DFT results

Crystal	Case	Method	Remark	Vibrational frequency of Ar in the fixed host (lowest of three modes) [cm⁻¹]	Vibrational frequency of Ar in the fixed host (middle of three modes) [cm⁻¹]	Vibrational frequency of Ar in the fixed host (highest of three modes) [cm⁻¹]
one additional Ar atom incorporated in an amorphous Ta2N matrix	in one cell, at the highest saddle of the easiest endless path, with nearby atoms Ta 2.42, Ta 2.44, Ta 2.51, N 2.58, N 2.59, N 2.61, Ta 2.72, Ta 3.01, Ta 3.01 Å away	DFT (r2SCAN)	a learned potential made the glass; no mode is imaginary here, as the unstable one also moves the host	177	304	348